Calculated properties

formula; symmetry; functional; remark; net magnetic moment [μB per atom]
MnBe3Te4; I-42m; r²SCAN+rVV10; -; 0.0
LuSeF; P4/nmm; r²SCAN; -; 0.0
MnLi2Ge; P4/nmm; GGA-PBE; -; 0.0
Yb2CaI6; P4_2/m; r²SCAN; -; 0.0
ZrFeF6; C2/m; r²SCAN; -; 0.0
Hf2Zr2Ga3; P6/mmm; r²SCAN; -; 0.0
Hg2BaO2Cl2; Cmmm; HSE; -; 0.0
InPdDy; P-62m; GGA-PBE; 4f moments left out; 0.0